formula & symmetry & system & method & calculated E$_{gap}$ [eV] \\
\hline
Cs$_3$SO$_4$H & P$\bar{4}$3m, cubic & uniaxial [111] strain of -1% & LDA & 2.44 \\